Computed values

r²SCAN+SOC gives MoSi2-type Zr2Pd (I4/mmm) a density of states within about 0.2 eV of the Fermi level of 0.640 states/eV per atom and a mean Fermi velocity of 4.504 10⁵ m/s.
r2SCAN meta-GGA predicts that orthorhombic GeZr3C3Sn (Amm2) has a density of states within about 0.2 eV of the Fermi level of 0.325 states/eV per atom.
r2SCAN meta-GGA predicts that TiP-type hafnium phosphide (P6_3/mmc) has a density of states within about 0.2 eV of the Fermi level of 0.255 states/eV per atom.
DFT-LDA gives MgLu3O (Pmmm) (on the lattice of MgSc3O) a density of states within about 0.2 eV of the Fermi level of 0.685 states/eV per atom.
DFT (PBEsol) gives orthorhombic Ti4PdAg (Cmmm) a density of states within about 0.2 eV of the Fermi level of 0.585 states/eV per atom.
DFT-LDA predicts that cubic VFeCoSn (F-43m) has a density of states within about 0.2 eV of the Fermi level of 0.673 states/eV per atom, a mean Fermi velocity of 1.629 10⁵ m/s, a spin polarisation near the Fermi level of 76.18 % and a largest spin moment on one atom of 0.960 μB.
r2SCAN meta-GGA predicts that rhombohedral PdAuCu2 (R3m) has a density of states within about 0.2 eV of the Fermi level of 0.368 states/eV per atom and a mean Fermi velocity of 7.986 10⁵ m/s.
BEEF-vdW gives Sc3LiIn3Si2 (P-62m) (on the lattice of Sc3CuIn3Si2) a density of states within about 0.2 eV of the Fermi level of 0.498 states/eV per atom.
DFT (PBEsol) predicts that CaMg2Al2 (I4/mmm) has a density of states within about 0.2 eV of the Fermi level of 0.469 states/eV per atom.
rVV10 gives monoclinic Pt2S2SeTe (Pm) (+1.5% shear, axes [010] and [100]) a density of states within about 0.2 eV of the Fermi level of 0.243 states/eV per atom, an energy relative to the unstrained cell of 0.462 meV/atom and a shear stress of 0.462 GPa.
HSE06+D3(BJ) predicts that ZrPtSe2Te2 (P3m1) (+1.5% uniaxial strain along [11-20], other dimensions held) has a density of states within about 0.2 eV of the Fermi level of 0.160 states/eV per atom, an energy relative to the unstrained cell of 2.309 meV/atom and a uniaxial stress, positive in tension of 2.025 GPa.
TPSS predicts that hcp iron (P6_3/mmc) has a density of states within about 0.2 eV of the Fermi level of 1.176 states/eV per atom and a mean Fermi velocity of 3.684 10⁵ m/s.
DFT (PBEsol) predicts that tetragonal LaPtGe2Si (I4mm) (keeping the LaNiGe2Si lattice) has a density of states within about 0.2 eV of the Fermi level of 0.273 states/eV per atom, a Drude plasma energy (mean over directions) of 4.691 eV, a Drude plasma energy (in the basal plane) of 5.370 eV, a Drude plasma energy (along c) of 2.892 eV, a resistivity times mean free path, ρλ (mean over directions) of 17.63 10⁻¹⁶ Ω m² and a resistivity times mean free path, ρλ (in the basal plane) of 13.91 10⁻¹⁶ Ω m².
GAM gives ZrSi7 (Fm-3m) (on the lattice of ZrAl7) (remark: doubtful) a density of states within about 0.2 eV of the Fermi level of 0.395 states/eV per atom.
r²SCAN+D3(BJ) gives trigonal NbMoSe3Te (P3m1) a density of states within about 0.2 eV of the Fermi level of 0.513 states/eV per atom.
MS2 gives trigonal PtSi4C4Sn (P3m1) (+0.5% equibiaxial strain in (11-20)) a density of states within about 0.2 eV of the Fermi level of 0.153 states/eV per atom.